Compound  Space group  measured  Theory  Result
CaCu2Al3  No. 191  -  DFT-r2SCAN  density 4.06 g/cm³; energy above competing phases -9 meV/atom; cohesive energy 3.80 eV/atom; states at Fermi level 0.25 per eV per atom
tantalum digermanide (TaGe2)  No. 180  density = 11.392 g/cm³ (CrSi2 type, X-ray density)  DFT-r2SCAN  density 11.26 g/cm³; energy above competing phases 26 meV/atom; cohesive energy 5.44 eV/atom; states at Fermi level 0.39 per eV per atom
Y2MgSn2  P4/mbm  -  DFT-r2SCAN  density 5.52 g/cm³; energy above competing phases 15 meV/atom; cohesive energy 4.03 eV/atom; states at Fermi level 0.30 per eV per atom
Hg2ZnS3  No. 9  -  r2SCAN+rVV10  density 6.70 g/cm³; energy above competing phases 35 meV/atom; cohesive energy 2.52 eV/atom
ScOsB2  No. 62  -  DFT-r2SCAN  density 9.47 g/cm³; energy above competing phases -22 meV/atom; cohesive energy 6.87 eV/atom; states at Fermi level 0.32 per eV per atom
half-Heusler HfCoBi  -  -  r2SCAN+rVV10  density 12.89 g/cm³; energy above competing phases -66 meV/atom; cohesive energy 5.08 eV/atom
HfTiIr  No. 107  -  DFT-r2SCAN  density 13.68 g/cm³; energy above competing phases 127 meV/atom; cohesive energy 6.77 eV/atom; states at Fermi level 0.40 per eV per atom
La3Rh7Pd2  No. 166  -  DFT-r2SCAN  density 10.24 g/cm³; energy above competing phases 13 meV/atom; cohesive energy 5.44 eV/atom; states at Fermi level 0.78 per eV per atom
ZrNb2Pd9  No. 139  -  DFT-r2SCAN  density 10.99 g/cm³; energy above competing phases 17 meV/atom; cohesive energy 5.18 eV/atom; states at Fermi level 0.36 per eV per atom
normal spinel Mg2TiO4  Fd-3m  density = 3.53 g/cm³ (spinel, X-ray density)  r2SCAN+U  density 3.62 g/cm³; energy above competing phases 5 meV/atom
NaYIrO4  No. 14  -  DFT-r2SCAN  density 6.86 g/cm³; energy above competing phases 166 meV/atom; cohesive energy 5.41 eV/atom
LaMg2Bi2  P-3m1  -  r2SCAN+rVV10  density 6.60 g/cm³; energy above competing phases 43 meV/atom; cohesive energy 3.23 eV/atom; states at Fermi level 0.50 per eV per atom
Tb3Ni13B2  P6/mmm  -  r2SCAN+rVV10  density 9.40 g/cm³; energy above competing phases 3 meV/atom; states at Fermi level 0.51 per eV per atom
monoclinic silicon diphosphate  No. 14  SiP2O7 (AIII, monoclinic, P21/c): density = 3.046 g/cm³ (single crystal, X-ray density, X-ray diffraction)  r2SCAN+rVV10  density 3.14 g/cm³; energy above competing phases -47 meV/atom; cohesive energy 5.74 eV/atom
CdI2-type silicon(IV) sulfide  -  SiS2 (Ibam): density = 2020 kg/m³, or 2.02 g/cm³ (298 K), cohesive energy = 4.21 eV per atom (heats of formation)  r2SCAN+rVV10  density 2.79 g/cm³; energy above competing phases 98 meV/atom; cohesive energy 4.31 eV/atom
ScPtGa  No. 62  -  r2SCAN+rVV10  density 10.05 g/cm³; energy above competing phases -64 meV/atom; cohesive energy 5.60 eV/atom; states at Fermi level 0.42 per eV per atom
Sb3Te2  No. 166  -  r2SCAN+rVV10  density 6.76 g/cm³; energy above competing phases 96 meV/atom; cohesive energy 2.67 eV/atom; states at Fermi level 0.64 per eV per atom
La3Au4Si4  No. 71  -  r2SCAN+rVV10  density 9.31 g/cm³; energy above competing phases -11 meV/atom; cohesive energy 5.14 eV/atom; states at Fermi level 0.35 per eV per atom
layered lithium trititanate  -  -  r2SCAN+rVV10  density 3.48 g/cm³; energy above competing phases 30 meV/atom; cohesive energy 6.28 eV/atom
Na8Si7O18  R-3c  -  DFT-r2SCAN  density 3.03 g/cm³; energy above competing phases 30 meV/atom; cohesive energy 5.47 eV/atom
LiNbO3-type magnesium metagermanate  -  MgGeO3 (ilmenite, R-3): density = 4.97 g/cm³  DFT-r2SCAN  density 5.09 g/cm³; cohesive energy 5.09 eV/atom
Pd2Au7  No. 162  -  DFT-r2SCAN  density 17.37 g/cm³; energy above competing phases 21 meV/atom; cohesive energy 3.64 eV/atom; states at Fermi level 0.31 per eV per atom
LiSnP  No. 166  -  r2SCAN+rVV10  density 4.25 g/cm³; energy above competing phases 10 meV/atom; cohesive energy 3.28 eV/atom; states at Fermi level 0.06 per eV per atom
PdIn  No. 221  -  DFT-r2SCAN  density 10.53 g/cm³; energy above competing phases 6 meV/atom; cohesive energy 3.82 eV/atom; states at Fermi level 0.31 per eV per atom